DFT results

## V_O–N complex near the m-HfO2(001)/a-SiO2 interface, 0.8 Å from interface 2 in m-HfO2
r2SCAN results
remark: one site in one model; shallow levels aren't counted; the passivant doesn't stay bonded at the defect; includes a wider rearrangement of the stack
stable charge state with the Fermi level at the VBM of monoclinic HfO2: 4 e
stable charge state for a Fermi level at the conduction band bottom of monoclinic HfO2: -1 e